Computed values

formula, case, theory, remark, eQV_zz/h at the ⁷⁵As nucleus [MHz], Voronoi spin population of the atom [electrons]
gallium arsenide, "Zr_Ga, charge 0, spin 1/2, about D2 symmetry, nucleus: As with 3 Ga at 2.44 to 2.45 Å and 1 Zr at 2.61 Å, 2.61 Å from the atom with the most spin, mean of 4 alike", r2SCAN on HSE06 geometries, another electronic state than HSE06's, -107, 0.016